DFT results

Compound & Symmetry & Method & Remark & Computed binding energy of the exciton associated with the optical gap [eV] \\
\hline
ordered In1.5Ga0.5O3 & Ia-3, no. 206 & the Wannier-Mott model (on r2SCAN's masses and permittivity) & by the Wannier-Mott model & 0.15 \\
ordered Mg0.75Zn0.25Te & P-43m, no. 215 & the Wannier-Mott model (on r2SCAN's masses and permittivity) & by the Wannier-Mott model & 0.06 \\
Ga2GeMgN4 & I-42m, no. 121 & the Wannier-Mott model (on r2SCAN's masses and permittivity) & by the Wannier-Mott model & 0.08 \\
ordered ZnGe0.5Si0.5N2 & Pmn21, no. 31 & the Wannier-Mott model (on r2SCAN's masses and permittivity) & by the Wannier-Mott model & 0.11 \\